First-principles data

## rocksalt lead selenide, (001)-oriented surface, 15.3 Å film
r2SCAN meta-GGA results
E_vac − E_CBM: 3.62 eV
experimental value: PbSe (Fm-3m): electron affinity 4.2 eV

## Sc3Al2N5 (C2/m), (100) surface, 17.6 Å film
r2SCAN meta-GGA results
E_vac − E_CBM: 2.93 eV

## SnHfO3, nanosheet
r2SCAN meta-GGA results
E_vac − E_CBM: 1.86 eV

## zinc telluride (P6_422, no. 181), (10-10)-oriented surface, 6.2 Å film
DFT (PBEsol) results
E_vac − E_CBM: 3.79 eV
experimental value: ZnTe (cubic, F-43m): electron affinity 3.5 eV

## BAlN2 (Pmn2_1, no. 31), (010)-oriented surface, 10.1 Å film
r2SCAN meta-GGA results
E_vac − E_CBM: 4.70 eV

## 2H-SnS2 (P-3m1), sheet, 3 layers
DFT-LDA results
E_vac − E_CBM: 5.54 eV
experimental value: SnS2 (P-3m1): electron affinity 4.16 eV (single crystal, 300 K, slight surface contamination, possible band bending, XPS and IPES)

## wurtzite SiGe (P6_3mc, no. 186), (10-10)-oriented surface, 13.5 Å film, hydrogen-capped
HSE06@PBE results
E_vac − E_CBM: 3.34 eV

## BaAg2SnS4 (I222, no. 23), (001)-oriented surface, 12.5 Å film
WC results
E_vac − E_CBM: 4.25 eV

## ε-GaTe (P-6m2), sheet, 1 layer
vdW-DF2 results
E_vac − E_CBM: 3.91 eV

## NaSb (P2_1/c, no. 14), (001)-oriented surface, 16.4 Å film
DFT (PBEsol) results
E_vac − E_CBM: 2.74 eV

## CuPt-ordered GaAlAs2, (11-20)-oriented surface, 8.1 Å film
r2SCAN meta-GGA results
E_vac − E_CBM: 4.04 eV

## Al5P4As (R3m), (11-20) surface, 3.9 Å film
DFT (PBE) results
E_vac − E_CBM: 3.74 eV

## hafnium silicate (I4_1/amd, no. 141), (110)-oriented surface, 11.7 Å film
r2SCAN meta-GGA results
E_vac − E_CBM: 3.07 eV

## MgCd3Se2Te2 (P3m1, no. 156), (11-20)-oriented surface, 9.0 Å film
DFT (PBEsol) results
E_vac − E_CBM: 4.02 eV

## Bi2Sb2SeTe5, neutral Bi(Sb) in a sheet, 20-atom cell
PW91 results
E_vac − E_CBM: 4.43 eV

## GeSiO4 (P2_1/c, no. 14), (001)-oriented surface, 4.7 Å film
HSE06@PBE results
E_vac − E_CBM: 3.33 eV

## MgZnSe2 (P6_3mc, no. 186), (10-10)-oriented surface, 7.2 Å film
DFT (PBE) results
E_vac − E_CBM: 4.07 eV

## Sr4As2O (I4/mmm, no. 139), (100)-oriented surface, 9.7 Å film
HSE06@PBE results
E_vac − E_CBM: 1.99 eV

## rutile germanium dioxide, (001)-oriented surface, 7.3 Å film
PBE+D3 results
E_vac − E_CBM: 6.57 eV

## AlGaP2 (P3m1, no. 156), (11-20)-oriented surface, 7.8 Å film
LAK results
E_vac − E_CBM: 3.74 eV

## bismuth sulfide (R-3m, no. 166), nanosheet, 2 layers
r2SCAN+rVV10 results
E_vac − E_CBM: 5.29 eV

## Cd3Hg2SeTe4 (I-4m2, no. 119), (100)-oriented surface, 9.3 Å film
r2SCAN meta-GGA results
E_vac − E_CBM: 4.23 eV

## calcium carbide-II (C2/c, no. 15), (010)-oriented surface, 8.2 Å film
DFT (PBE) results
E_vac − E_CBM: 3.20 eV

## PtS2 (P-3m1), sheet, 2 layers
DFT (PBE) results
E_vac − E_CBM: 4.74 eV

## Cd3MgZn2O6 (P31m, no. 157), (10-10)-oriented surface, 10.1 Å film
DFT-LDA results
E_vac − E_CBM: 4.93 eV

## Hf2SSe2Te, sheet
r2SCAN+rVV10 results
E_vac − E_CBM: 4.83 eV

## Si3Ge2Sn (Imm2, no. 44), (010)-oriented surface, 4.0 Å film, hydrogen-capped
PW91 results
E_vac − E_CBM: 3.29 eV

## clinopyroxene magnesium metagermanate, (001)-oriented surface, 7.6 Å film
DFT-LDA results
remark: doubtful: the cells may differ in a second way, such as a distortion that only some of them made, so their differences needn't come from the stated change
E_vac − E_CBM: 5.07 eV

## ZrSn2S6, nanosheet
SCAN results
E_vac − E_CBM: 5.68 eV

## CdSn3O4 (Amm2), sheet, 1 layer
PBE+D3(BJ) results
remark: doubtful
E_vac − E_CBM: 3.58 eV

## GaAl2Bi3 (Imm2, no. 44), (010)-oriented surface, 13.5 Å film
r2SCAN meta-GGA results
E_vac − E_CBM: 4.07 eV

## ilmenite-type zinc metatitanate, (11-20)-oriented surface, 5.1 Å film
DFT (PBEsol) results
E_vac − E_CBM: 4.06 eV